Computed values

Crystal, Space group, Case, Method, Remark, Result
D022 TaAl3, I4/mmm, at 8 GPa, vdW-DF-C09, -, density of states within about 0.2 eV of the Fermi level 0.138 states/eV per atom
HfSi2CGe2, P3m1, -, r2SCAN meta-GGA, -, density of states within about 0.2 eV of the Fermi level 0.367 states/eV per atom
Be5Hf, P6/mmm, under +4.5% shear between [1-100] and [0001], LDA (VWN), -, density of states within about 0.2 eV of the Fermi level 0.238 states/eV per atom
WMo, Cmmm, uniaxial [001] strain of -0.8%, DFT (PBEsol), -, density of states within about 0.2 eV of the Fermi level 0.544 states/eV per atom; mean Fermi velocity 7.609 10⁵ m/s
FeCo3, P4/mmm, +2% biaxial strain in the (100) plane, DFT (PBE), -, "density of states within about 0.2 eV of the Fermi level 1.065 states/eV per atom; mean Fermi velocity 3.027 10⁵ m/s; spin polarisation near the Fermi level -68.17 %; largest spin moment on one atom 2.637 μB; mean in-plane stress, positive in tension 6.915 GPa"
NbTa, P4/mmm, -, DFT-LDA, -, density of states within about 0.2 eV of the Fermi level 1.119 states/eV per atom; mean Fermi velocity 5.847 10⁵ m/s
Ba2Cu2PSb, P-6m2, "+2% (0001) biaxial strain, out-of-plane dimension fixed", DFT (PBEsol), doubtful, density of states within about 0.2 eV of the Fermi level 0.199 states/eV per atom; energy relative to the unstrained cell 8.702 meV/atom
B2 ErZn, Pm-3m, -2% uniaxial strain along [110], r²SCAN+D4, -, "density of states within about 0.2 eV of the Fermi level 1.239 states/eV per atom; mean Fermi velocity 2.446 10⁵ m/s; spin polarisation near the Fermi level -44.25 %; largest spin moment on one atom 2.780 μB; uniaxial stress, positive in tension -2.168 GPa"
PdAu, R-3m, +3.6% equibiaxial strain in (10-10), TPSS, -, density of states within about 0.2 eV of the Fermi level 0.623 states/eV per atom; mean Fermi velocity 5.297 10⁵ m/s
LiFeSb, P4/nmm, -, r2SCAN meta-GGA, -, density of states within about 0.2 eV of the Fermi level 0.468 states/eV per atom; spin polarisation near the Fermi level -31.15 %; largest spin moment on one atom 2.896 μB
B2 CaTl, -, under +3.38% shear between [001] and [110], PBE+D3(BJ), -, density of states within about 0.2 eV of the Fermi level 0.484 states/eV per atom; mean Fermi velocity 9.283 10⁵ m/s; energy relative to the unstrained cell 3.499 meV/atom; shear stress 1.154 GPa
WTaO4, P-6m2, -, PBE+D3(BJ), -, density of states within about 0.2 eV of the Fermi level 0.494 states/eV per atom